Simulation summary

Q: What does PET-OMat-S (machine-learned potential) give for CaPPt (P213)?
A: The longitudinal speed of sound in a polycrystal is 4.210 km/s, the transverse speed of sound in a polycrystal is 1.927 km/s and the elastic Debye temperature is 236.4 K.

Task: estimate the GGA-PBEsol result for Ba2SrCu3As3 (R32).
Answer: longitudinal speed of sound in a polycrystal 4.265 km/s, transverse speed of sound in a polycrystal 2.485 km/s and elastic Debye temperature 287.0 K

Q: What does GGA-PBEsol give for NiO2Sb (C2221)?
A: The longitudinal speed of sound in a polycrystal is 4.456 km/s, the transverse speed of sound in a polycrystal is 2.297 km/s and the elastic Debye temperature is 323.2 K.

Q: What does GGA-PBEsol give for Ca6HfS8 (Fm-3m)?
A: The longitudinal speed of sound in a polycrystal is 5.690 km/s, the transverse speed of sound in a polycrystal is 3.379 km/s and the elastic Debye temperature is 389.9 K.

Task: estimate the GFN1-xTB (tight binding) result for Al8As12Ga3In (Cm).
Answer: longitudinal speed of sound in a polycrystal 4.752 km/s, transverse speed of sound in a polycrystal 2.437 km/s and elastic Debye temperature 288.1 K

Q: What does GGA-PBEsol give for CoRh (P4/mmm)?
A: The longitudinal speed of sound in a polycrystal is 6.090 km/s, the transverse speed of sound in a polycrystal is 3.505 km/s and the elastic Debye temperature is 506.1 K.

Task: estimate the GGA-PBEsol result for Li2Na2NpO5 (Cm).
Answer: longitudinal speed of sound in a polycrystal 4.493 km/s, transverse speed of sound in a polycrystal 2.556 km/s and elastic Debye temperature 374.1 K

Q: What does GGA-PBEsol give for Ni5In (Cmmm)?
A: The longitudinal speed of sound in a polycrystal is 5.513 km/s, the transverse speed of sound in a polycrystal is 2.790 km/s and the elastic Debye temperature is 409.5 K.

Task: estimate the GGA-PBEsol result for Mg3CdS3Se (Pmmm).
Answer: longitudinal speed of sound in a polycrystal 5.887 km/s, transverse speed of sound in a polycrystal 3.412 km/s and elastic Debye temperature 424.5 K

Task: estimate the GGA-PBEsol result for As2Ge2Mg2PSb (C2).
Answer: longitudinal speed of sound in a polycrystal 4.631 km/s, transverse speed of sound in a polycrystal 2.401 km/s and elastic Debye temperature 272.3 K

Q: What does GGA-PBEsol give for AlGa2O6Sc (R3)?
A: The longitudinal speed of sound in a polycrystal is 8.096 km/s, the transverse speed of sound in a polycrystal is 4.299 km/s and the elastic Debye temperature is 665.8 K.

Q: What does r2SCAN meta-GGA give for rock-salt CaO (Fm-3m)?
A: The longitudinal speed of sound in a polycrystal is 8.186 km/s, the transverse speed of sound in a polycrystal is 4.927 km/s and the elastic Debye temperature is 676.7 K.
In experiments on it, the longitudinal speed of sound is 8.12 km/s (298 K), the transverse speed of sound is 4.905 km/s (300 K, isotropic average from elastic moduli) and the Debye temperature is 680 K.